Calculated properties

Compound, Space group, Method, Result
MgHf6Zr, Amm2, r²SCAN, average Bader charge of Mg 1.46 e; average Bader charge of Hf -0.29 e; average Bader charge of Zr 0.31 e
Sr3Al2Sb4, C2/c, r²SCAN+rVV10, average Bader charge of Sr 1.43 e; average Bader charge of Al 1.71 e; average Bader charge of Sb -1.93 e
Zr3VFe8, R3m, r²SCAN, average Bader charge of Zr 1.36 e; average Bader charge of V 0.73 e; average Bader charge of Fe -0.60 e
ScMnB4, P6/mmm, r²SCAN, average Bader charge of Sc 1.53 e; average Bader charge of Mn 1.01 e; average Bader charge of B -0.63 e
C17H18N2O, P-1, r²SCAN+rVV10, average Bader charge of C 0.10 e; average Bader charge of H 0.08 e; average Bader charge of O -1.23 e; average Bader charge of N -0.90 e
Gd3TaO7, Pnma, r²SCAN, average Bader charge of Gd 2.18 e; average Bader charge of Ta 3.02 e; average Bader charge of O -1.36 e
NiRhZnAl, F-43m, r²SCAN, average Bader charge of Ni -0.62 e; average Bader charge of Rh -1.65 e; average Bader charge of Zn 0.35 e; average Bader charge of Al 1.93 e
Ba2GdTaO6, C2/m, r²SCAN, average Bader charge of Ba 1.58 e; average Bader charge of Gd 2.12 e; average Bader charge of Ta 3.00 e; average Bader charge of O -1.38 e
Sc3CoRu2Sn3, P-62m, r²SCAN, average Bader charge of Sc 1.53 e; average Bader charge of Co -0.77 e; average Bader charge of Ru -1.49 e; average Bader charge of Sn -0.28 e
K3Ti8O17, Cm, r²SCAN+U, average Bader charge of K 0.87 e; average Bader charge of Ti 2.31 e; average Bader charge of O -1.24 e
Li2AuNpO6, C2/m, r²SCAN, average Bader charge of Li 0.91 e; average Bader charge of Au 1.24 e; average Bader charge of Np 2.96 e; average Bader charge of O -1.00 e
LiAgCu2O2, Ibam, r²SCAN, average Bader charge of Li 0.90 e; average Bader charge of Ag 0.38 e; average Bader charge of Cu 0.56 e; average Bader charge of O -1.20 e
C16H6Cl14Si2, P-1, r²SCAN+rVV10, average Bader charge of Si 2.95 e; average Bader charge of C -0.01 e; average Bader charge of H 0.06 e; average Bader charge of Cl -0.43 e
Zr2IrAl8, P4/mmm, r²SCAN, average Bader charge of Zr 0.92 e; average Bader charge of Ir -5.18 e; average Bader charge of Al 0.42 e
Fr2CrCl5·4H2O, C2/c, r²SCAN+U, average Bader charge of Fr 0.89 e; average Bader charge of Cr 1.87 e; average Bader charge of O -1.23 e; average Bader charge of H 0.63 e; average Bader charge of Cl -0.75 e
Rb2PtI4Cl2, C2/m, r²SCAN+rVV10, average Bader charge of Rb 0.84 e; average Bader charge of Pt 0.46 e; average Bader charge of I -0.28 e; average Bader charge of Cl -0.51 e
Ba2Au4InBi3, P-4m2, r²SCAN+rVV10, average Bader charge of Ba 1.33 e; average Bader charge of Au -0.83 e; average Bader charge of In 0.33 e; average Bader charge of Bi 0.11 e
BaHg2TcF8, P-1, r²SCAN, average Bader charge of Ba 1.77 e; average Bader charge of Hg 0.73 e; average Bader charge of Tc 2.40 e; average Bader charge of F -0.70 e
Y8RhGe3Te4, R-3m, r²SCAN+rVV10, average Bader charge of Y 1.73 e; average Bader charge of Rh -2.00 e; average Bader charge of Ge -2.09 e; average Bader charge of Te -1.39 e
VPd4Cu, Pmmm, r²SCAN, average Bader charge of V 1.17 e; average Bader charge of Pd -0.36 e; average Bader charge of Cu 0.26 e
CsV2O4(IO3)3, Ima2, r²SCAN, average Bader charge of Cs 0.93 e; average Bader charge of V 2.34 e; average Bader charge of I 2.73 e; average Bader charge of O -1.06 e
La5RuSi2, Pbam, r²SCAN, average Bader charge of La 1.14 e; average Bader charge of Ru -1.90 e; average Bader charge of Si -1.91 e
Cu2Ag3Au2, Cmmm, r²SCAN, average Bader charge of Cu 0.27 e; average Bader charge of Ag 0.07 e; average Bader charge of Au -0.38 e
MgIn6Sn2, P-3m1, r²SCAN, average Bader charge of Mg 1.32 e; average Bader charge of In -0.05 e; average Bader charge of Sn -0.52 e